First-principles data

[DFT-PBEsol] Nb2Ru3Al [P4/mmm, no. 123]: lowest optical phonon at the zone centre (negative if imaginary) = 94.63 cm⁻¹
[DFT-r2SCAN] (11-20) LaCuS2 surface [P3m1, no. 156], film thickness 8.1 Å: surface energy = 0.52 J/m²
[DFT-PBEsol] Mg2GeSnN4 [I-4, no. 82] (remark: doubtful: it relaxed to a cell whose proportions differ from the given one's by over 8%): volume = 12.8 Å³ per atom
[DFT-HSE06] (010) La2PtCuGe4 surface [Amm2, no. 38], film thickness 6.5 Å (remark: doubtful: it includes the strain energy of another functional's geometry): surface energy = 1.23 J/m²
[DFT-PBEsol] (100) Fe3Ni4Ga surface [I4/mmm, no. 139], film thickness 3.5 Å: mean distance to the nearest neighbour = 2.398 Å, distance between the film's outermost nuclei = 2.387 Å, shortest distance between two atoms = 2.376 Å
[BEEF-vdW] body-centered cubic vanadium, substitutional Co dopant, 1 of 32 replaced: density of states within about 0.4 eV of the Fermi level = 1.574 states/eV per atom
[DFT-HSE06] Hf6ZrN7 [C2/m, no. 12], O-on-N substitution (site 3 of 4), 1 of 21 replaced: density of states within about 0.4 eV of the Fermi level = 0.265 states/eV per atom
[PET-OMAD-S (machine-learned potential)] YScAs [P4/nmm]: volume = 21.5 Å³ per atom